With MACE-MPA-0 (machine-learned potential), we obtain for ZrSiGe₂ [#25] a ΔHf of 0.2 eV/atom.
Calculations on Cd₅S₄Se [#139] with LDA yield a ΔHf of -0.6 eV/atom.
Calculations on GeSb₂Te₄ [#119] with TPSS (remark: doubtful: it includes the strain energy of another functional's geometry) yield a ΔHf of 0.0 eV/atom. Experiment gives GeSb2Te4 (phase not stated) a formation enthalpy of -92 kJ/mol.
Calculations on ZrSeTe [#187] with LDA (remark: doubtful: it includes the strain energy of another functional's geometry) yield a ΔHf of -1.0 eV/atom.